Computed values

Sc2BiSbTe6 (No. 6) / TM (remark: doubtful) / mean electron mass: 0.79 m_e
CsMgTlCl6 (No. 149) / r2SCAN+SOC (remark: doubtful: it includes the strain energy of another functional's geometry) / energy of formation: -1.6 eV/atom
Y3PtPd2Sn3 (No. 189) / r²SCAN / density of states within about 0.2 eV of the Fermi level: 0.314 states/eV per atom
MgCdZn3Te5 (R3m), (11-20) surface, 8.8 Å film / vdW-DF2 / electron affinity: 4.0 eV
In4AlP4As (No. 119), (100) surface, 6.2 Å slab / HSE03 / calculated band gap: 0.7 eV
Pb8Se3Te2S3 (No. 10) / r²SCAN / density: 7.800 g/cm³ / mean distance to the nearest neighbour: 3.056 Å / lattice constant a: 8.760 Å / lattice constant b: 6.236 Å / lattice constant c: 9.785 Å / β of the conventional cell: 116.5 °
InAl7P4As4 (No. 6), Te-on-P substitution (site 2 of 4), 1 out of 16 / PET-OMAD-S (machine-learned potential) / substitution energy: 0.3 eV
MgZrNi2Bi2 (I-42d), (110) surface, 6.6 Å film / r²SCAN / surface energy: 1.2 J/m2
Ti3Cu4Al (Pmm2), Ge substituting for Al, 1 in 4 / GGA-PBEsol / substitution energy: -0.1 eV
TiPt2Al, (110) film, about 8 Å thick / r²SCAN / density of states within about 0.2 eV of the Fermi level: 0.748 states/eV per atom
Ba2MgAl3Ge4 (No. 115), neutral Ge monovacancy (site 2 of 3), periodic cell with 30 atoms / SCAN / density of states within about 0.4 eV of the Fermi level: 0.253 states/eV per atom
SrPbSe2 (No. 166), (11-20) surface, 4.4 Å slab / HSE / ionization energy: 5.1 eV